With ωB97M-V/SMD//B3LYP-D4, we obtain for the reaction of F⁻(aq) with the low-k SiOCH model cluster Si(OSiH$_{3}$)(CH$_{3}$)$_{2}$-OSiH$_{3}$ that breaks the Si–O bond (3 more waters included explicitly, 1 mol dm⁻³ etchant, proceeds directly with no adduct) (remark: this method missed its lab check; a lower path may exist) an in vacuo electronic energy contribution to the free energy of activation at 25 °C of 29.3 kJ/mol, a solvation contribution to the Gibbs free energy of activation (implicit solvent, 25 °C) of 20.7 kJ/mol, a zero-point energy contribution to the Gibbs free energy of activation at 25 °C of 6.9 kJ/mol, a thermal enthalpy part of the Gibbs energy barrier at 25 °C of 0.9 kJ/mol and an entropic component of the activation free energy (−TΔS, 25 °C) of 55.8 kJ/mol.
Calculations on the aqueous cleavage of the Si-O bond of Si(OH)3-OSiH3 (a cluster model of SiO2) by HF (4 further explicit waters, etchant at 1 mol/L, associative path) with ωB97M-V/SMD//B3LYP-D4 (remark: this method missed its lab check) yield an in vacuo electronic energy contribution to the free energy of activation at 25 °C of -21.1 kJ/mol, a solvation contribution to the Gibbs free energy of activation (implicit solvent, 25 °C) of 1.1 kJ/mol, a zero-point energy contribution to the Gibbs free energy of activation at 25 °C of 17.1 kJ/mol, a thermal enthalpy part of the Gibbs energy barrier at 25 °C of -5.5 kJ/mol and an entropic component of the activation free energy (−TΔS, 25 °C) of 66.3 kJ/mol.
Calculations on aqueous silicon–hydrogen bond oxidation in the Si(GeH$_{3}$)$_{2}$(SiH$_{3}$)–H cluster model of SiGe with HO$_{2}$⁻ as the oxidizing agent (reactants plus 3 explicit H2O, etchant conc. 1 M, multistep oxidative route) with ωB97M-V/SMD//B3LYP-D4 (remark: this method missed its lab check; probably too high, as this functional overestimates saddles with a long O-O bond) yield an in vacuo electronic energy contribution to the free energy of activation at 25 °C of -47.0 kJ/mol, a solvation contribution to the Gibbs free energy of activation (implicit solvent, 25 °C) of 89.9 kJ/mol, a zero-point energy contribution to the Gibbs free energy of activation at 25 °C of 0.0 kJ/mol, a thermal enthalpy part of the Gibbs energy barrier at 25 °C of 1.8 kJ/mol and an entropic component of the activation free energy (−TΔS, 25 °C) of 51.4 kJ/mol.
Calculations on the wet-etch step in which aqueous OH⁻ breaks the Sn-O bond of the SnO$_{2}$ cluster model Sn(OH)$_{3}$-OSn(OH)$_{3}$ (no further explicit waters, etchant at 1 mol/L, hydrolysis) with ωB97M-V/SMD//B3LYP-D4 (remark: this method missed its lab check; the metal has fewer neighbors than in many solids, so may react far more easily than its film; the metal may hold too few waters; with so few waters the separated reactants lie too high, so the etchant seems too reactive; ωB97M-V's barriers on metals are below measured ones; forms with a further bridge, which can be much lower, were left out) yield an in vacuo electronic energy contribution to the free energy of activation at 25 °C of 114.5 kJ/mol, a solvation contribution to the Gibbs free energy of activation (implicit solvent, 25 °C) of -22.8 kJ/mol, a zero-point energy contribution to the Gibbs free energy of activation at 25 °C of 3.0 kJ/mol, a thermal enthalpy part of the Gibbs energy barrier at 25 °C of -4.1 kJ/mol and an entropic component of the activation free energy (−TΔS, 25 °C) of 8.2 kJ/mol.
With ωB97M-V/SMD//B3LYP-D4, we obtain for GeH(SiH$_{3}$)$_{2}$-H + HF (Ge-H cleavage in water, SiGe cluster model) (3 more waters included explicitly, 1 mol dm⁻³ etchant, proceeds directly with no adduct) (remark: this method missed its lab check; ωB97M-V's barriers for Ge and SiGe are far above those from measured etch rates) an in vacuo electronic energy contribution to the free energy of activation at 25 °C of 127.4 kJ/mol, a solvation contribution to the Gibbs free energy of activation (implicit solvent, 25 °C) of -24.4 kJ/mol, a zero-point energy contribution to the Gibbs free energy of activation at 25 °C of -4.1 kJ/mol, a thermal enthalpy part of the Gibbs energy barrier at 25 °C of 1.4 kJ/mol and an entropic component of the activation free energy (−TΔS, 25 °C) of 46.9 kJ/mol.
With ωB97M-V/SMD//B3LYP-D4, we obtain for the Ta–O bond-breaking reaction in the etching of Ta$_{2}$O$_{5}$ by aqueous HF$_{2}$⁻ with NH$_{4}$⁺, modeled by the TaO(OH)$_{2}$-OTaO(OH)$_{2}$ cluster (pathway with the new ligand coordinating to the metal first, 3 additional explicit waters, preformed etchant complex at 1 mol/L) (remark: this method missed its lab check; rough, as its top isn't a saddle; the metal has fewer neighbors than in many solids, so may react far more easily than its film; the metal may hold too few waters; ωB97M-V's barriers on metals are below measured ones; forms with a further bridge, which can be much lower, were left out) an in vacuo electronic energy contribution to the free energy of activation at 25 °C of 104.0 kJ/mol, a solvation contribution to the Gibbs free energy of activation (implicit solvent, 25 °C) of -31.8 kJ/mol, a zero-point energy contribution to the Gibbs free energy of activation at 25 °C of -0.6 kJ/mol, a thermal enthalpy part of the Gibbs energy barrier at 25 °C of 0.3 kJ/mol and an entropic component of the activation free energy (−TΔS, 25 °C) of -2.7 kJ/mol.
With ωB97M-V/SMD//B3LYP-D4, we obtain for the Si-N bond-breaking step in wet etching of SiBN (modeled by the Si(OH)$_{3}$-NHBH$_{2}$ cluster) by liquid water (microsolvated by 3 additional waters, in pure water, associative channel) (remark: this method missed its lab check; ωB97M-V's Si-N barriers are far below those from measured etch rates) an in vacuo electronic energy contribution to the free energy of activation at 25 °C of 49.1 kJ/mol, a solvation contribution to the Gibbs free energy of activation (implicit solvent, 25 °C) of 9.4 kJ/mol, a zero-point energy contribution to the Gibbs free energy of activation at 25 °C of 5.5 kJ/mol, a thermal enthalpy part of the Gibbs energy barrier at 25 °C of -5.8 kJ/mol and an entropic component of the activation free energy (−TΔS, 25 °C) of 53.7 kJ/mol.
Calculations on the oxidative reaction of CH3C(O)OOH with the Si–H bond of SiH$_{2}$(SiH$_{3}$)–H (a molecular model of silicon) in aqueous medium (reactants plus 3 explicit H2O, etchant conc. 1 M, multistep oxidative route) with ωB97M-V/SMD//B3LYP-D4 (remark: this method missed its lab check) yield an in vacuo electronic energy contribution to the free energy of activation at 25 °C of 156.1 kJ/mol, a solvation contribution to the Gibbs free energy of activation (implicit solvent, 25 °C) of -52.2 kJ/mol, a zero-point energy contribution to the Gibbs free energy of activation at 25 °C of -3.2 kJ/mol, a thermal enthalpy part of the Gibbs energy barrier at 25 °C of 1.7 kJ/mol and an entropic component of the activation free energy (−TΔS, 25 °C) of 40.8 kJ/mol.
Calculations on the aqueous cleavage of the Si-O bond of Si(OSi(OH)3)2F-OSi(OH)3 (a cluster model of SiO2) by water (helped by H3PO4) (3 further explicit waters, etchant at 1 mol/L, associative path) with ωB97M-V/SMD//B3LYP-D4 (remark: this method missed its lab check) yield an in vacuo electronic energy contribution to the free energy of activation at 25 °C of -57.2 kJ/mol, a solvation contribution to the Gibbs free energy of activation (implicit solvent, 25 °C) of 36.2 kJ/mol, a zero-point energy contribution to the Gibbs free energy of activation at 25 °C of 18.1 kJ/mol, a thermal enthalpy part of the Gibbs energy barrier at 25 °C of -7.5 kJ/mol and an entropic component of the activation free energy (−TΔS, 25 °C) of 77.1 kJ/mol.
Calculations on the breaking of the silicon-silicon bond in Si(OH)$_{3}$-SiH$_{3}$ (a molecular model of silicon) by the F⁻ ion in water (explicit solvation by 3 further H2O, 1 mol dm⁻³ etchant, by an associative mechanism) with ωB97M-V/SMD//B3LYP-D4 (remark: this method missed its lab check) yield an in vacuo electronic energy contribution to the free energy of activation at 25 °C of -123.1 kJ/mol, a solvation contribution to the Gibbs free energy of activation (implicit solvent, 25 °C) of 99.1 kJ/mol, a zero-point energy contribution to the Gibbs free energy of activation at 25 °C of 11.5 kJ/mol, a thermal enthalpy part of the Gibbs energy barrier at 25 °C of -3.9 kJ/mol and an entropic component of the activation free energy (−TΔS, 25 °C) of 63.2 kJ/mol.
Calculations on the reaction of the F⁻ anion with Al(OH)F(H$_{2}$O)–OAl(OH)$_{2}$(H$_{2}$O) (model compound for Al$_{2}$O$_{3}$) that cleaves the Al–O linkage in water (plus 3 explicit H2O, etchant conc. 1 M, route beginning with attachment of the incoming group to the metal) with ωB97M-V/SMD//B3LYP-D4 (remark: this method missed its lab check; the metal has fewer neighbors than in many solids, so may react far more easily than its film; the metal may hold too few waters; ωB97M-V's barriers on metals are below measured ones; forms with a further bridge, which can be much lower, were left out) yield an in vacuo electronic energy contribution to the free energy of activation at 25 °C of 48.4 kJ/mol, a solvation contribution to the Gibbs free energy of activation (implicit solvent, 25 °C) of -13.3 kJ/mol, a zero-point energy contribution to the Gibbs free energy of activation at 25 °C of -6.1 kJ/mol, a thermal enthalpy part of the Gibbs energy barrier at 25 °C of -0.6 kJ/mol and an entropic component of the activation free energy (−TΔS, 25 °C) of -0.7 kJ/mol.
With ωB97M-V/SMD//B3LYP-D4, we obtain for Si–Ge scission by HF$_{2}$⁻(aq) in SiGe underneath its native oxide (cluster model: Si(OSiH$_{3}$)$_{3}$-GeH$_{3}$) (explicit solvation by 3 further H2O, 1 mol dm⁻³ etchant, by an associative mechanism) (remark: this method missed its lab check; B3LYP-D4 and ωB97M-V disagree, so the saddle may be misplaced; ωB97M-V's barriers for Ge and SiGe are far above those from measured etch rates) an in vacuo electronic energy contribution to the free energy of activation at 25 °C of -103.6 kJ/mol, a solvation contribution to the Gibbs free energy of activation (implicit solvent, 25 °C) of 86.1 kJ/mol, a zero-point energy contribution to the Gibbs free energy of activation at 25 °C of 12.4 kJ/mol, a thermal enthalpy part of the Gibbs energy barrier at 25 °C of -3.6 kJ/mol and an entropic component of the activation free energy (−TΔS, 25 °C) of 68.1 kJ/mol.
With ωB97M-V/SMD//B3LYP-D4, we obtain for the aqueous cleavage of the Sn-O bond of Sn(OH)3-OSi(OH)3 (a cluster model of a silicate of Sn) by HCl (3 further explicit waters, etchant at 1 mol/L, its parts already together, a path on which the metal first binds the new group) (remark: this method missed its lab check; the metal has fewer neighbors than in many solids, so may react far more easily than its film; the metal may hold too few waters; ωB97M-V's barriers on metals are below measured ones; forms with a further bridge, which can be much lower, were left out) an in vacuo electronic energy contribution to the free energy of activation at 25 °C of 29.0 kJ/mol, a solvation contribution to the Gibbs free energy of activation (implicit solvent, 25 °C) of 14.8 kJ/mol, a zero-point energy contribution to the Gibbs free energy of activation at 25 °C of 1.9 kJ/mol, a thermal enthalpy part of the Gibbs energy barrier at 25 °C of -4.8 kJ/mol and an entropic component of the activation free energy (−TΔS, 25 °C) of 10.7 kJ/mol.
With ωB97M-V/SMD//B3LYP-D4, we obtain for the oxidation of the Si–H bond in the silicon cluster model SiH(SiH$_{3}$)$_{2}$–H by HO$_{2}$⁻ in aqueous solution (1 further explicit water, etchant at 1 mol/L, multistep oxidation) (remark: this method missed its lab check; probably too high, as this functional overestimates saddles with a long O-O bond; with so few waters the separated reactants lie too high, so the etchant seems too reactive) an in vacuo electronic energy contribution to the free energy of activation at 25 °C of -85.3 kJ/mol, a solvation contribution to the Gibbs free energy of activation (implicit solvent, 25 °C) of 112.1 kJ/mol, a zero-point energy contribution to the Gibbs free energy of activation at 25 °C of 0.5 kJ/mol, a thermal enthalpy part of the Gibbs energy barrier at 25 °C of 0.9 kJ/mol and an entropic component of the activation free energy (−TΔS, 25 °C) of 44.1 kJ/mol.
With ωB97M-V/SMD//B3LYP-D4, we obtain for the aqueous cleavage of the Si-N bond of Si(OH)-NH at a corner of the cage Si4(NH)6, whose other corners bear H (a cluster model of silicon nitride) by acid hydrolysis with H3O⁺ (explicit solvation by 3 further H2O, 1 mol dm⁻³ etchant, by an associative mechanism) (remark: this method missed its lab check; ωB97M-V's Si-N barriers are far below those from measured etch rates) an in vacuo electronic energy contribution to the free energy of activation at 25 °C of 50.0 kJ/mol, a solvation contribution to the Gibbs free energy of activation (implicit solvent, 25 °C) of -33.1 kJ/mol, a zero-point energy contribution to the Gibbs free energy of activation at 25 °C of 1.1 kJ/mol, a thermal enthalpy part of the Gibbs energy barrier at 25 °C of -1.0 kJ/mol and an entropic component of the activation free energy (−TΔS, 25 °C) of 2.1 kJ/mol.
Calculations on the aqueous cleavage of the Al-O bond of Al(OH)2(H2O)-OAl(OH)2(H2O) (a cluster model of Al2O3) by oxalic acid (plus 3 explicit H2O, etchant conc. 1 M, route beginning with attachment of the incoming group to the metal) with ωB97M-V/SMD//B3LYP-D4 (remark: this method missed its lab check; the metal has fewer neighbors than in many solids, so may react far more easily than its film; the metal may hold too few waters; ωB97M-V's barriers on metals are below measured ones; forms with a further bridge, which can be much lower, were left out) yield an in vacuo electronic energy contribution to the free energy of activation at 25 °C of 48.4 kJ/mol, a solvation contribution to the Gibbs free energy of activation (implicit solvent, 25 °C) of 27.0 kJ/mol, a zero-point energy contribution to the Gibbs free energy of activation at 25 °C of -1.4 kJ/mol, a thermal enthalpy part of the Gibbs energy barrier at 25 °C of -4.5 kJ/mol and an entropic component of the activation free energy (−TΔS, 25 °C) of 9.2 kJ/mol.